Computed values

alpha-quartz SiO2 [P3221], interstitial Ag, charge +2, spin 1/2, about C2 symmetry, nucleus: O with 2 Si at 1.63 to 1.66 Å and 1 Ag at 2.50 Å, 2.5 Å from the atom with the most spin, mean of 2 alike; r²SCAN on HSE06 geometries; C$_{Q}$(¹⁷O) -4.73 MHz; ∫(ρ↑ − ρ↓) dV over the atom's Voronoi cell 0.029 electrons
corundum (aluminum oxide), H$_{i}$-Mg$_{Al}$ pair, charge -1, spin 1/2, about C3 symmetry, nucleus: O with 4 Al at 1.88 to 1.99 Å and 1 H at 2.03 Å, 2.03 Å from the atom with the most spin, mean of 3 alike; r²SCAN on HSE06 geometries (remark: this charge is never the stable one); C$_{Q}$(¹⁷O) 2.20 MHz; ∫(ρ↑ − ρ↓) dV over the atom's Voronoi cell 0.055 electrons
β-gallium(III) oxide, point defect Va$_{Ga}$, charge 0, spin 1/2, on the Ga site with 4 O at a mean 1.84 Å, about C1 symmetry, nucleus: O with 1 O at 1.31 Å and 1 Ga at 2.20 Å, with the most spin; r²SCAN on HSE06 geometries (remark: this charge is never the stable one); C$_{Q}$(¹⁷O) 15.9 MHz; ∫(ρ↑ − ρ↓) dV over the atom's Voronoi cell 0.571 electrons
o-hafnia [Pca2$_{1}$], point defect C$_{O}$, charge +1, spin 1/2, on the O site with 4 Hf at a mean 2.18 Å, about C1 symmetry, nucleus: O with 3 Hf at 2.04 to 2.15 Å, 2.72 Å from the atom with the most spin; r²SCAN on HSE06 geometries (remark: the electron may be partly the host's own); C$_{Q}$(¹⁷O) 1.52 MHz; ∫(ρ↑ − ρ↓) dV over the atom's Voronoi cell 0.036 electrons
sinoite (disilicon dinitride oxide), H$_{i}$-Va$_{O}$ pair, charge -2, spin 1/2, about C1 symmetry, nucleus: O with 2 Si at 1.62 to 1.64 Å, 3.73 Å from the atom with the most spin; r²SCAN on HSE06 geometries; C$_{Q}$(¹⁷O) -4.72 MHz; ∫(ρ↑ − ρ↓) dV over the atom's Voronoi cell 0.025 electrons
anatase (titania), point defect Al$_{Ti}$, charge +1, spin 1, about Cs symmetry, nucleus: O with 3 Ti at 1.92 to 2.00 Å, 2.78 Å from the atom with the most spin, mean of 2 alike; r²SCAN on HSE06 geometries (remark: a lower, rearranged state exists); C$_{Q}$(¹⁷O) -0.97 MHz; ∫(ρ↑ − ρ↓) dV over the atom's Voronoi cell 0.040 electrons
monoclinic zirconium dioxide [P2$_{1}$/c], point defect C$_{O}$, charge +2, spin 1, on the O site with 3 Zr at a mean 2.09 Å, about C1 symmetry, nucleus: O with 4 Zr at 2.13 to 2.32 Å, 2.58 Å from the atom with the most spin; r²SCAN on HSE06 geometries (remark: this charge is never the stable one; the ground state is unsure); C$_{Q}$(¹⁷O) -0.94 MHz; ∫(ρ↑ − ρ↓) dV over the atom's Voronoi cell 0.041 electrons
HfZrO4 [Pc], Fe on Hf's site, polar orthorhombic phase, Hf and Zr in alternate (001) planes, charge +2, spin 2, about C1 symmetry, nucleus: O with 1 Fe at 1.83 Å and 2 Zr at 2.14 to 2.22 Å, 1.83 Å from the atom with the most spin; r²SCAN on HSE06 geometries (remark: a lower, rearranged state exists; the ground state is unsure); C$_{Q}$(¹⁷O) -6.48 MHz; ∫(ρ↑ − ρ↓) dV over the atom's Voronoi cell 0.075 electrons
bixbyite indium(III) oxide [Ia-3], O$_{i}$-Si$_{In}$ pair, charge +2, spin 1/2, on the In site with 6 O at a mean 2.19 Å, about C1 symmetry, nucleus: O with 1 O at 1.32 Å and 3 In at 2.21 to 2.49 Å, 1.32 Å from the atom with the most spin; r²SCAN on HSE06 geometries; C$_{Q}$(¹⁷O) -14.7 MHz; ∫(ρ↑ − ρ↓) dV over the atom's Voronoi cell 0.314 electrons